{"compound": "Ni4Sb", "space_group": "I4/m", "method": "r²SCAN", "K0 [GPa]": 196}
{"compound": "Tl3AsSe3", "space_group": "R3m", "method": "HSEsol", "theoretical min. direct gap [eV]": 0.90, "D_calc [g/cm³]": 7.68, "E_hull (compound itself excluded from the hull) [meV/atom]": 7, "measured": "band gap 1.3 eV, density 7.7 g/cm³"}
{"compound": "AlCo3Mn4", "space_group": "Amm2", "method": "r²SCAN", "theoretical electronic band gap [eV]": 0.0}
{"compound": "V2Al4O11", "space_group": "P321", "method": "r2SCAN+rVV10", "D_calc [g/cm³]": 3.48, "atomisation energy per atom [eV per atom]": 6.24}
{"compound": "Pb3BaCl4F4", "space_group": "P4mm", "method": "HSE06", "theoretical electronic band gap [eV]": 4.8}
{"compound": "Fe3AgSe5", "space_group": "P1", "method": "HSE06", "atomic volume [A^3/atom]": 25}
{"compound": "zinc-blende MgSe", "space_group": "F-43m", "method": "r²SCAN", "theoretical min. direct gap [eV]": 3.33, "measured": "band gap 4.0 eV (zincblende)"}
{"compound": "Fe4ZnMgO8", "space_group": "R3m", "method": "r2SCAN+U", "formation energy per atom [eV per atom]": -1.9}
{"compound": "Ti3ScC4", "space_group": "Pm-3m", "method": "PBE", "D_calc [g/cm³]": 4.59, "E_hull (compound itself excluded from the hull) [meV/atom]": 103, "atomisation energy per atom [eV per atom]": 7.06, "DOS at EF [per eV per atom]": 0.27}
{"compound": "AuCsO2", "space_group": "Cmcm", "method": "r2SCAN+rVV10", "theoretical electronic band gap [eV]": 2.0}
{"compound": "PtBaRa2Po2", "space_group": "P-3m1", "system": "compare: mixture", "method": "LDA", "V0 (LDA) [A^3/atom]": 39.95, "LDA-calculated formation enthalpy ΔHf at 0 K [eV per atom]": -1.124}
{"compound": "Nb2CrO6", "space_group": "P4_2/mnm", "method": "PBE", "D_calc [g/cm³]": 5.44, "E_hull (compound itself excluded from the hull) [meV/atom]": 28, "atomisation energy per atom [eV per atom]": 6.52}
{"compound": "MgCaTe2", "space_group": "Pna2_1", "method": "PBE", "D_calc [g/cm³]": 3.64, "E_hull (compound itself excluded from the hull) [meV/atom]": 111, "atomisation energy per atom [eV per atom]": 3.22}
{"compound": "chalcopyrite silver thioaluminate", "method": "r²SCAN", "D_calc [g/cm³]": 3.89, "E_hull (compound itself excluded from the hull) [meV/atom]": -79, "atomisation energy per atom [eV per atom]": 4.01, "measured": "density 3.93 g/cm³ (chalcopyrite, 298 K)"}
{"compound": "ScRbO2", "space_group": "P6_3/mmc", "method": "r²SCAN", "theoretical electronic band gap [eV]": 4.0}
{"compound": "Mn2CrCl6", "space_group": "C2/m", "method": "r2SCAN+U+rVV10", "D_calc [g/cm³]": 3.21}
{"compound": "BeH2B2O5", "space_group": "C2", "method": "r2SCAN0", "theoretical min. direct gap [eV]": 8.09, "D_calc [g/cm³]": 1.78, "E_hull (compound itself excluded from the hull) [meV/atom]": 111}
{"compound": "Sn3In3Li2Na", "space_group": "Imm2", "method": "r²SCAN", "atomic volume [A^3/atom]": 26}
{"compound": "LiFePO4", "space_group": "Cmcm", "method": "PBEsol+U+V", "d-state share of the valence band edge calculated with PBEsol+U+V [%]": 18, "average Hubbard interaction ⟨U⟩ by the linear-response (LR) method [eV]": 7.48, "metal–ligand Hubbard ⟨V⟩ (LR) [eV]": 0.99}
{"compound": "RuOF3", "space_group": "Cmc2_1", "method": "r2SCAN+rVV10", "D_calc [g/cm³]": 4.08, "atomisation energy per atom [eV per atom]": 4.11}
{"compound": "PuSI", "space_group": "Pmmn", "method": "r2SCAN+rVV10", "remark": "the magnetic order is undecided", "maximum local moment m_max [Bohr magnetons]": 4.74, "magnetization [T]": 0.54, "energy of the lowest non-ferromagnetic order relative to the ferromagnetic state [meV per magnetic atom]": 0.0}
{"compound": "Co3U2Si5", "space_group": "Ibam", "method": "r²SCAN", "net magnetization [Bohr magnetons per atom]": 0.0}
{"compound": "ordered Sr0.5Ca1.5Pb", "space_group": "Pn-3m", "method": "r²SCAN", "net magnetization [Bohr magnetons per atom]": 0.0}
{"compound": "MnAs", "space_group": "P6/mmm", "method": "r²SCAN", "maximum local moment m_max [Bohr magnetons]": 3.57, "magnetization [T]": 0.33, "magnitude of the spin polarization at the Fermi level [%]": 5, "energy of the lowest non-ferromagnetic order relative to the ferromagnetic state [meV per magnetic atom]": -14, "measured": "MnAs (NiAs type, P63/mmc): ordered moment 2.7 μB (powder, for Mn, 293 K, magnetic form factor extrapolated to zero scattering vector, neutron diffraction); MnAs (hexagonal, P63/mmc): saturation magnetisation 0.842 T"}